{"compound": "CaBi", "space_group": "P6_3/mmc", "method": "LDA", "remark": "doubtful: it includes the strain energy of another functional's geometry", "enthalpy of formation [eV/atom]": -0.82}
{"compound": "Ga2SSeTe", "space_group": "Cm", "system": "Cl substituting for S, 1 in 6", "method": "vdW-DF2", "calculated electronic gap between occupied and empty levels [eV]": 0.000}
{"compound": "MnFe", "space_group": "P-6m2", "system": "point defect Cr_Fe, 1 of 18 replaced", "method": "r2SCAN+rVV10", "density of states within about 0.4 eV of the Fermi energy [states/eV per atom]": 1.132}
{"compound": "RuCo2Cu", "space_group": "P4/mmm", "system": "point defect Co_Ru^{0}, 32-atom simulation cell, with respect to the elemental phases", "method": "BEEF-vdW", "remark": "doubtful: it includes the strain energy of another functional's geometry", "formation enthalpy [eV]": -0.57}
{"compound": "V2MoSi", "space_group": "Ama2", "method": "HSE06", "calculated Eg [eV]": 0.00}
{"compound": "Cs3H2F", "space_group": "I4/mmm", "method": "PBEsol", "calculated Eg [eV]": 2.42}
{"compound": "SrYO(001) surface", "space_group": "C2/m", "system": "film 7.8 angstroms in thickness", "method": "r²SCAN", "surface energy [J/m2]": 0.65}
{"compound": "Cu2ZnSnO4", "space_group": "Pmm2", "system": "point defect In_Cu (site 1 of 2), 1 of 8 replaced", "method": "r2SCAN+D3(BJ)-ATM", "remark": "doubtful: the cells may differ in a second way, such as a distortion that only some of them made, so their differences needn't come from the stated change", "density of states within about 0.4 eV of the Fermi energy [states/eV per atom]": 0.162}
{"compound": "CaGeO3 perovskite", "space_group": "Pnma", "system": "(001) surface, 10.5 Å film", "method": "MACE-MPA-0 (machine-learned potential)", "surface energy [J/m2]": 1.03}
{"compound": "MnFeGe", "space_group": "Pmmn", "system": "(010) surface, 3.8 Å film", "method": "HSE12s", "remark": "doubtful", "density of states within about 0.2 eV of the Fermi energy [states/eV per atom]": 0.472, "spin polarisation in the vicinity of the Fermi level [%]": -12.72}
{"compound": "Mg2RhAl3", "space_group": "R-3m", "system": "point defect Ru_Rh, 1 of 4 replaced", "method": "optB86b-vdW", "density of states within about 0.4 eV of the Fermi energy [states/eV per atom]": 0.362}
{"compound": "Ba3Fe2BiO9", "space_group": "P-3m1", "system": "neutral Bi-on-Fe antisite, 30-atom cell, from the pure elements", "method": "PBEsol", "formation enthalpy [eV]": 1.35}
{"compound": "NpB12", "space_group": "Fm-3m", "system": "(001) surface, 7.4 Å film", "method": "LDA", "workfunction [eV]": 5.35}
{"compound": "Ti3Te5", "space_group": "P-1", "system": "point defect P_Te (site 4 of 5), 1 of 20 replaced", "method": "r²SCAN", "density of states within about 0.4 eV of the Fermi energy [states/eV per atom]": 0.643}
{"compound": "Hg7STe6", "space_group": "I-4m2", "system": "V substituting for Hg (site 4 of 4), 1 in 14", "method": "r²SCAN", "remark": "doubtful: the moment doesn't fit the electron count, so bands are partly filled on this k-mesh", "total spin magnetic moment of the cell [μB]": 2.778, "maximum spin magnetic moment on a single atom [μB]": 2.491}
{"compound": "K2LaBiSe4", "space_group": "P2/m", "method": "r²SCAN", "mean K–neighbor distance (6 nearest neighbors) [Å]": 3.336}
{"compound": "LiScNiSi", "space_group": "F-43m", "system": "point defect Li_Si^{0}, 32-atom simulation cell, with respect to the elemental phases", "method": "r²SCAN", "formation enthalpy [eV]": 3.44}
{"compound": "Pt(311) surface", "system": "film 3.5 angstroms in thickness", "method": "PBEsol", "workfunction [eV]": 5.49, "lab value": "Pt (Fm-3m): work function = 5.4 eV (approximate)"}
{"compound": "TaNbN(10-10) surface", "space_group": "P-3m1", "system": "film 10.7 angstroms in thickness", "method": "HSE06", "remark": "doubtful: it includes the strain energy of another functional's geometry", "surface energy [J/m2]": 3.24}
{"compound": "Ba4Zn3Ge", "space_group": "Pmm2", "system": "point defect Sn_Ge, 1 of 4 replaced", "method": "PBEsol", "density of states within about 0.4 eV of the Fermi energy [states/eV per atom]": 0.875}
{"compound": "ZrGaAl", "space_group": "Pnma", "system": "point defect Al_Zr^{0}, periodic cell with 24 atoms", "method": "r²SCAN", "mean radial shift ⟨Δr⟩ of the defect's first neighbours (negative if inward) [Å]": 0.001, "largest displacement magnitude among host-lattice atoms [Å]": 0.101}
{"compound": "HfZrCoAs", "system": "slab cut parallel to the (100) plane, thickness: approx. 10 Å, indexing: ordered cell, substitution: Bi for outermost As", "method": "optPBE-vdW", "workfunction [eV]": 4.23}
{"compound": "V3WRu2(010) surface", "space_group": "Cmmm", "system": "film 6.4 angstroms in thickness", "method": "HSE06", "density of states within about 0.2 eV of the Fermi energy [states/eV per atom]": 0.852}
{"compound": "Sc2AsSb", "space_group": "P4/mmm", "method": "PBEsol", "lowest optical phonon frequency at Γ (imaginary shown as negative) [cm^-1]": 83.23}
{"compound": "GaSeF", "space_group": "Pnnm", "method": "HSE06+D3", "calculated Eg [eV]": 3.83}
{"compound": "CsSmS2(11-20) surface", "space_group": "R-3m", "system": "film 4.2 angstroms in thickness", "method": "PBEsol", "mean nearest-neighbour (NN) spacing [Å]": 2.832, "separation of the film's two opposite outermost atomic planes [Å]": 2.716, "minimum distance between any two atoms [Å]": 2.632}
{"compound": "La3PdPtGe4", "space_group": "Cm", "method": "r²SCAN", "enthalpy of formation [eV/atom]": -1.07}
{"compound": "Zr5Rh2Pt", "space_group": "Fmmm", "system": "point defect V_Rh^{0}, periodic cell with 32 atoms", "method": "r²SCAN", "density of states within about 0.4 eV of the Fermi energy [states/eV per atom]": 1.014}
{"compound": "Ag2HgGeS3Te(010) surface", "space_group": "Cm", "system": "film 4.0 angstroms in thickness", "method": "HSE06", "calculated Eg [eV]": 2.57}
{"compound": "WP2", "space_group": "Cmc2_1", "system": "point defect Fe_W, 1 of 12 replaced", "method": "r2SCAN+rVV10", "remark": "doubtful: it includes the strain energy of another functional's geometry", "substitutional energy [eV]": 1.32}
{"compound": "Ag5Al4", "space_group": "I4/mmm", "method": "PET-OMat-S (machine-learned potential)", "remark": "without LO-TO splitting", "highest Γ-point phonon frequency [cm^-1]": 248}
{"compound": "Al10As5P3Sb2", "space_group": "Pm", "method": "PET-OMat-S (machine-learned potential)", "bulk modulus K [GPa]": 70}